Compound; Case; Theory; Remark; Result
OH-terminated α-cristobalite SiO2(101) bearing 4.9 single Si–OH groups per square nanometer; "surface O atom (bonded to H and Si, and to Al of the adsorbate; donating an H bond to O; level with the adsorbate-free surface's top heavy atom) beside the adsorbed product of the step O-AlMe(OiPr)* + O3 → O-Al(OiPr)(OOOMe)* (earlier: AlMe2(OiPr) monomer binds at O-H and loses Me as CH4), coverage 0.61 per nm²"; HSE06 ΔSCF on r2SCAN+rVV10 geometries; "its lab check passed, but had no case like this; the product may have lower forms"; "core-level O 1s binding energy (from the vacuum level of the adsorbate-free surface, calibrated to one measured line) 539.64 eV; core-level O 1s binding-energy shift (relative to the substrate's own line) 1.68 eV"
TiO2(101) (anatase, clean surface); "surface O atom (bonded to H and 2 Ti; level with the adsorbate-free surface's top heavy atom) beside reacted hexafluoroacetylacetone (enol) (split into C5HF6O2 (on Ti) and H (on O)), coverage 0.86 per nm²"; HSE06 ΔSCF on r2SCAN+rVV10 geometries; "its lab check passed, but had no case like this; other products may be lower"; "core-level O 1s binding energy (from the vacuum level of the adsorbate-free surface, calibrated to one measured line) 537.43 eV; core-level O 1s binding-energy shift (relative to the substrate's own line) 1.79 eV"
hydroxylated α-Al2O3(0001) (15.3 bridging OH/nm²); "surface O atom (bonded to H and 2 Al; accepting an H bond from O; level with the surface's top heavy atom; one of 21 alike)"; HSE06 ΔSCF on r2SCAN+rVV10 geometries; -; "core-level O 1s binding energy (from the vacuum level, calibrated to one measured line) 535.82 eV; core-level O 1s binding-energy shift (relative to the substrate's own line) 1.66 eV"
amorphous InGaZnO4 with a surface OH density of 6.9 nm⁻²; O atom (bonded to C and Si, and to Ga of the surface) of intact adsorbed Si(OEt)4, coverage 0.86 per nm²; PBEsol ΔSCF on r2SCAN+rVV10 geometries; "its lab check passed, but had no case like this; one small patch, and a learned potential made the glass; the surface is metastable, as it has a lower form; partly dissociated, with a bond stretched by over 18%; a bond of the surface opens"; "core-level O 1s binding energy (from the vacuum level of the adsorbate-free surface, calibrated to one measured line) 536.62 eV; core-level O 1s binding-energy shift (relative to the substrate's own line) 1.97 eV"